Simulation summary

According to MACE-MPA-0 (machine-learned potential), GaAlNP (space group #160) (remark: without LO-TO splitting) has a highest Γ-point phonon frequency of 592 1/cm.